| Crystal | Space group | Case | Functional | Remark | Result |
|---|---|---|---|---|---|
| non-crystalline In–Ga–Zn oxide with [In]:[Ga]:[Zn] = 2:1:2 | - | Zn atom (bonded to 4 O; 3.87 Å from the defect) at interstitial H (charge -1; as H on metal; nearest metals In at 1.8 Å, In at 2.0 Å, Zn at 2.4 Å, Zn at 2.7 Å and In at 3.2 Å) | r2SCAN | not checked against measurements; a learned potential made the glass; usually not the lowest form at this charge; without the cell's charged background, about 0.2 eV higher per unit of positive charge; with the core hole its sign may differ | initial-state Zn 1s core-level binding energy shift relative to the Zn average in the defect-free film 0.27 eV; change in the atom's initial-state Zn 1s binding energy on introducing the defect -0.02 eV |
| clean (001) face of TiSi2 in the C54 structure | - | C atom (in C5H5; bonded to H and 2 C, and to Ti of the surface; one of 5 alike) of reacted TiCp(NMe2)3 (split into C6H18N3Ti (on Si and Ti) and C5H5 (on Ti)), coverage 0.64 per nm² | RPBE ΔSCF on r²SCAN+rVV10 geometries | not checked against measurements; the thin slab distorts; the surface is metastable, as it has a lower form; other products may be lower | core-level C 1s binding-energy shift (relative to C bonded to H, 2 C and Ti in gaseous TiCp(NMe2)3, after adding the adsorbate-free surface's work function) -1.53 eV |
| NaCl-type MgO with 4 Sc on Mg sites and 2 vacant Mg sites in 16 formula units | - | lowest arrangement found, stress-free, space group C2/m | r²SCAN+rVV10 | not checked against measurements | O weight at the valence band maximum (VBM) 0.97; CBM Sc fraction 0.86; CBM O fraction 0.12 |
| hydroxylated m-ZrO2(-111) (4.5 bridging OH/nm²) after adsorption of 0.8 HCl/nm² | - | 1.33 nm² cell | r²SCAN+rVV10 | a rebuilt layer, which a real surface needn't reach | modification-induced vacuum level shift, measured against the potential deep inside the slab 0.25 eV |
| SiC | P63mc | wurtzite structure, in tension along [0001], other stresses relaxed | r2SCAN | this method missed its lab check | tensile σ_ideal (first true-stress peak) 48.2 GPa; theoretical strength as a fraction of the modulus of elasticity E 0.084 |
| shorted metal/ferroelectric/metal capacitor with P4mm BaTiO3 (001) on SrO-ended SrRuO3(001) (bottom) and under SrO-ended SrMoO3(001) (top) | - | 17 cation planes thick, ending in TiO2, cubic perovskite SrRuO3 and cubic perovskite SrMoO3 strained to fit the film, abrupt single-domain model, polarized away from the top interface, reached by spontaneous reversal from the opposite polarity | LDA on r²SCAN+rVV10 geometries | not checked against measurements; sensitive to the k-mesh; sensitive to spin; a band edge is near the Fermi level in r2SCAN+rVV10, so carriers may spill into the film | electric field in the film perpendicular to the interfaces (positive in the polarisation direction) -0.8 MV/cm |
| Ce_Ti-doped cubic SrTiO3 (Pm-3m) at 12.5% Ti-site occupancy (2.1×10^21 cm^-3) | - | periodic array of neutral dopants, at the undoped r2SCAN lattice, no spin-orbit coupling | TASK on r²SCAN geometries | not checked against measurements | theoretical undoped host band gap 2.708 eV |
| tetragonal GeO2 | - | Ga_Ge-Al_Ge, charge -1, spin 1/2, about Cs symmetry, nucleus: Al with 6 O at 1.84 to 1.98 Å, part of the defect, 1.98 Å from the atom with the most spin | r²SCAN on HSE06 geometries | the isotropic part lacks core polarization | ²⁷Al isotropic hyperfine coupling constant -13.0 MHz; ²⁷Al dipolar hyperfine coupling b (A∥ = a_iso + 2b) 0.56 MHz |